Simulation summary

crystal; space group; system; functional; remark; result
VFe6Ir; P4/mmm; -; DFT (PBEsol); doubtful; mean atomic volume 11.7 Å^3/atom
Ni4In3Sn2Sb; P3m1; -1.2% biaxial strain in the (0001) plane; r2SCAN meta-GGA; -; strain perpendicular to the (0001) plane 1.231 %
C15 HfFe2; Fd-3m; -; r²SCAN+rVV10; -; "near-Fermi-level density of states (DOS, window half-width ≈ 0.2 eV) 0.474 states/eV per atom; spin polarization near EF -2.68 %; maximum site-projected spin moment 2.410 Bohr magnetons"
HfTiMoPd; P4mm; -; DFT (PBEsol); -; lowest optical-branch frequency at the BZ center (negative for an imaginary mode) 102.4 1/cm
Cr3Mo3Ge2; R32; -; r2SCAN meta-GGA; -; calculated VBM–CBM gap 0.00 eV
YAg5; C2/m; -; DFT (PBEsol); "doubtful: it relaxed to a cell whose proportions differ from the given one's by over 8%; without LO-TO splitting"; maximum zone-center phonon frequency (no LO-TO splitting) 180 1/cm
SrNiMnGe2; I-4m2; -; PBEsol+DMFT; -; "long-time d-shell moment in the paramagnet (maximum over sites) 2.448 Bohr magnetons; largest instantaneous d-shell magnetic moment 2.935 Bohr magnetons"
P3Se2S2; C2/m; -; DFT (PBEsol); -; calculated VBM–CBM gap 0.00 eV
Hf5Mn4Fe; P4/mmm; -; DFT-LDA; -; net spin moment 0.00 μB/atom
LiAgIn2Se4; I-4; -; HSE06 hybrid DFT; -; "ρ 5.017 g/cm³; ⟨dNN⟩ 2.589 Å; cell length a 6.090 Å; c lattice constant 11.78 Å; avg. NN distance at the In site (4 neighbors) 2.600 Å"
Ca2Co2N3; C2/m; -; DFT (PBEsol); -; avg. NN distance at the Co site (4 neighbors) 1.889 Å
FeZrF6; Fm-3m; -; DFT (PBEsol); -; net spin moment 0.50 μB/atom
C5H5N3O; P-1; -; MS1; -; average electron effective mass 2.25 mₑ
SrAu2Al2; P4/nmm; -; r2SCAN meta-GGA; -; mean atomic volume 21.2 Å^3/atom
kotulskite (PdTe); P63/mmc; -; HSE06 hybrid DFT; -; "near-Fermi-level density of states (DOS, window half-width ≈ 0.2 eV) 0.389 states/eV per atom; average Fermi velocity 7.380 10⁵ m/s"
ZrCoCu4; F-43m; -; EAM (force field); -; lowest optical-branch frequency at the BZ center (negative for an imaginary mode) 61.24 1/cm
PdCu15; P-6m2; -; SevenNet-0 (machine-learned potential); -; bulk elastic modulus 149 GPa
CaCu4SbAs; Cmmm; at 6 GPa; r2SCAN meta-GGA; -; "largest Cu–ligand distance in the first coordination shell 2.816 Å; ΔV/V0 -5.703 %"
CoPt2Ni5; I4/mmm; -0.75% uniaxial strain along [001]; r2SCAN meta-GGA; -; mean atomic volume 11.9 Å^3/atom
LuGaCl6; C2; -; rev-vdW-DF2; without LO-TO splitting; maximum zone-center phonon frequency (no LO-TO splitting) 276 1/cm
RuAl5; P-3m1; -; MS0; -; near-Fermi-level density of states (DOS, window half-width ≈ 0.2 eV) 0.407 states/eV per atom
Lu2ScNbO7; Cm; on the lattice of Lu2AlNbO7; DFT (PBEsol); -; calculated VBM–CBM gap 3.88 eV
HfZr2PtSe8; P2/m; -; PET-OMat-S+D3(BJ) (machine-learned potential); -; mean atomic volume 23.2 Å^3/atom
CO2; Pbcn; at 6 GPa; EV93; doubtful; directionally averaged hole effective mass (harmonic mean) 2.240 mₑ
NiBiF5; C2/c; spins up-up-down-down; r2SCAN meta-GGA; -; calculated VBM–CBM gap 3.06 eV
GaAl5P6; P31m; +1% uniaxial strain along [11-20]; DFT (PBEsol); -; mean lateral strain ε_lat -0.253 %
Cu2ZnZrSe4; Fmm2; -; PET-OMat-S (machine-learned potential); -; mean atomic volume 23.6 Å^3/atom
Ca3Ga; P4/mmm; -; HSE06 hybrid DFT; -; "near-Fermi-level density of states (DOS, window half-width ≈ 0.2 eV) 0.528 states/eV per atom; average Fermi velocity 4.296 10⁵ m/s"
TaMoO5; P4/nmm; -; MACE-MPA-0 (machine-learned potential); -; "shear modulus (VRH average) 34.71 GPa; polycrystalline Young's modulus (Hill) 92.60 GPa; elastic constant C11 137.8 GPa; elastic constant C12 80.99 GPa; elastic constant C13 62.00 GPa; elastic constant C33 150.6 GPa"
K2SI3Br3; Fmm2; +0.8% biaxial strain in the (001) plane; DFT-LDA; -; mean atomic volume 30.5 Å^3/atom
Co2Pt2Ni3; R-3m; -2.4% uniaxial strain along [1-100]; DFT (PBEsol); -; "near-Fermi-level density of states (DOS, window half-width ≈ 0.2 eV) 1.259 states/eV per atom; spin polarization near EF -72.65 %; maximum site-projected spin moment 1.810 Bohr magnetons; E(ε) − E(0) 7.632 meV/atom; applied uniaxial stress (σ > 0 for tension) -8.594 GPa"
Al4Ti3O12; R-3; -; HSE06 hybrid DFT; -; "ρ 4.180 g/cm³; ⟨dNN⟩ 1.864 Å; cell length a 4.837 Å; c lattice constant 26.09 Å; average distance from the Al site to the atoms in its nearest-neighbour shell 2.077 Å"